Calculated properties

F6PRb (space group No. 194)
functional: an optimally tuned hybrid (PBE-based)
tuned short-range exact-exchange mixing parameter: 52.9 %
quadratic spread of the Wannier function used to tune the functional: 3.27 Å²

ordered Ga0.25Al0.75N (space group No. 31)
functional: an optimally tuned hybrid (PBE-based)
tuned short-range exact-exchange mixing parameter: 28.2 %
quadratic spread of the Wannier function used to tune the functional: 1.32 Å²

vacancy-ordered double perovskite Cs2I6Ti
functional: an optimally tuned hybrid (PBE-based)
tuned short-range exact-exchange mixing parameter: 41.8 %
quadratic spread of the Wannier function used to tune the functional: 2.63 Å²

C2NaO6Y (space group No. 167)
functional: an optimally tuned hybrid (PBE-based)
tuned short-range exact-exchange mixing parameter: 36.3 %
quadratic spread of the Wannier function used to tune the functional: 1.55 Å²

BiF6KNa2 (space group No. 146)
functional: an optimally tuned hybrid (PBE-based)
tuned short-range exact-exchange mixing parameter: 42.8 %
quadratic spread of the Wannier function used to tune the functional: 5.47 Å²

BaF5KMg (space group No. 129)
functional: an optimally tuned hybrid (PBE-based)
tuned short-range exact-exchange mixing parameter: 40.5 %
quadratic spread of the Wannier function used to tune the functional: 0.96 Å²

Rb2TeSe4 (space group C2/m)
functional: an optimally tuned hybrid (PBE-based)
tuned short-range exact-exchange mixing parameter: 28.8 %
quadratic spread of the Wannier function used to tune the functional: 2.37 Å²

Tl3PS4 (space group P-1)
functional: an optimally tuned hybrid (PBE-based)
tuned short-range exact-exchange mixing parameter: 25.8 %
quadratic spread of the Wannier function used to tune the functional: 5.09 Å²

NbO3Tl (space group No. 46)
functional: an optimally tuned hybrid (PBE-based)
tuned short-range exact-exchange mixing parameter: 19.8 %
quadratic spread of the Wannier function used to tune the functional: 1.29 Å²

As2CaMgZn (space group No. 156)
functional: an optimally tuned hybrid (PBE-based)
tuned short-range exact-exchange mixing parameter: 29.5 %
quadratic spread of the Wannier function used to tune the functional: 3.36 Å²

I-Cu2S4W (space group No. 121)
functional: an optimally tuned hybrid (PBE-based)
tuned short-range exact-exchange mixing parameter: 22.2 %
quadratic spread of the Wannier function used to tune the functional: 2.34 Å²

Ba3P14 (space group No. 5)
functional: an optimally tuned hybrid (PBE-based)
tuned short-range exact-exchange mixing parameter: 20.4 %
quadratic spread of the Wannier function used to tune the functional: 3.63 Å²

O3Rb2Ti (space group No. 64)
functional: an optimally tuned hybrid (PBE-based)
tuned short-range exact-exchange mixing parameter: 25.4 %
quadratic spread of the Wannier function used to tune the functional: 1.31 Å²

As2CaCdMg (space group No. 156)
functional: an optimally tuned hybrid (PBE-based)
tuned short-range exact-exchange mixing parameter: 29.2 %
quadratic spread of the Wannier function used to tune the functional: 3.41 Å²

SrHgF4 (space group I41/amd)
functional: an optimally tuned hybrid (PBE-based)
tuned short-range exact-exchange mixing parameter: 38.7 %
quadratic spread of the Wannier function used to tune the functional: 0.74 Å²

spinel MgSc2Se4 (space group No. 227)
functional: an optimally tuned hybrid (PBE-based)
tuned short-range exact-exchange mixing parameter: 36.8 %
quadratic spread of the Wannier function used to tune the functional: 2.43 Å²